According to DFT-PBEsol, the (11-20) rhombohedral CuAcF₆ surface [R-3m, no. 166] (10.7 Å film) has a surface energy of 0.34 J/m². According to MACE-MPA-0+D3(BJ) (machine-learned potential), the P_As defect in orthorhombic SnRb₂As₂ [Ibam, no. 72] (1 in 12) has a substitution energy of 0.14 eV. According to BEEF-vdW, a (110) film of Ru4CuAl5 (about 9 Å thick ({310} on the underlying cubic axes)) has a work function of 4.54 eV. According to evGW0@r2SCAN, Mn substituting for Se in trigonal Se [P3121] (11.1% Mn) (remark: doubtful) has a calculated largest energy gap near the Fermi level of 0.664 eV and a calculated energy separation between the highest filled and lowest empty states of 0.664 eV. As measured, undoped Se (P3121) has a band gap of 1.8 eV (0 K). At the DFT (r2SCAN) level, Hf9Zr13Ta2N24 [P3] (far pair) shows an average DOS within approximately ±0.4 eV of the Fermi level of 0.264 states/eV per atom. According to BEEF-vdW, neutral antisite vanadium on the Zn sublattice (next to 2 Cu, 2 V and 8 Zn) in tetragonal Zn₆CuV [P4/mmm, no. 123] (32-atom cell, from the pure elements) (remark: doubtful: it includes the strain energy of another functional's geometry) has a defect formation energy of 0.29 eV. According to DFT (r2SCAN), monoclinic Y₄Se₅Te [C2/m, no. 12] has a cell length a of 17.95 Å, a lattice parameter b of 4.160 Å and a unit-cell edge length c of 8.550 Å. At the hybrid DFT (HSE06) level, the V_F⁰ defect in cubic Li₄HF₃ [Pm-3m, no. 221] (32-atom cell, from the pure elements) shows a defect formation energy of 7.08 eV.